DFT results

r2SCAN+U predicts that K2CoCr4O14·2H2O in P-1 has a mean spins with what they induce (Co) of 3 μB.